Computed values

At the MEAM (force field) level, the (100) surface of CoCu4 (C2/m) (11.0 Å film) shows a surface energy σ of 1.4 J/m².

In experiments on Cu (Fm-3m), the mean surface energy is 1.73 J/m². At the WC level, the (001) surface of Cu (Fm-3m) (8.9 Å film) (remark: doubtful: it includes the strain energy of another functional's geometry) shows a surface energy σ of 1.8 J/m².

At the PET-OMAD-S (machine-learned potential) level, the (010) surface of magnesium vanadium oxide (MgV2O6) (C2/m) (5.2 Å film) shows a surface energy σ of 0.4 J/m².

At the DFT-PBE level, the (100) surface of Co2Al3 intermetallic (C2/m) (7.4 Å film) (remark: doubtful: it includes the strain energy of another functional's geometry) shows a surface energy σ of 1.0 J/m².

According to CHGNet 0.3.0 (machine-learned potential), the (010) surface of aluminum niobium oxide (AlNbO4) (Cmmm) (6.5 Å film) has a surface energy σ of 0.3 J/m².

At the DFT (LDA) level, the (001) surface of magnesium zinc oxide (Mg3Zn2O5) (Immm) (22.7 Å film) (remark: doubtful: it includes the strain energy of another functional's geometry) shows a surface energy σ of 2.0 J/m².

According to LDA (VWN), the (11-20) surface of barium strontium fluoride (BaSrF4) (R-3m) (4.3 Å film) (remark: doubtful: it includes the strain energy of another functional's geometry) has a surface energy σ of 0.5 J/m².

Experiment gives SiO2 (phase not stated) a mean surface energy of 0.287 J/m². According to DFT-PBEsol, the (110) surface of orthorhombic tridymite (SiO2) (C2221) (4.4 Å film) has a surface energy σ of 0.6 J/m².

According to DFT-PBE, the (110) surface of NiCuSe2S2 (P2/m) (11.6 Å film) (remark: doubtful: it includes the strain energy of another functional's geometry) has a surface energy σ of 0.1 J/m².

At the PET-OMAD-S (machine-learned potential) level, the (11-20) surface of Ti2InC (P63/mmc) (7.8 Å film) shows a surface energy σ of 2.3 J/m².

According to DFT-PBE, the (11-20) surface of scandium gallium oxide (ScGaO3) (R3c) (10.5 Å film) has a surface energy σ of 1.3 J/m².

At the SevenNet-0 (machine-learned potential) level, the (010) surface of zirconium titanium oxide (ZrTiO4) (P2/c) (11.0 Å film) shows a surface energy σ of 1.5 J/m².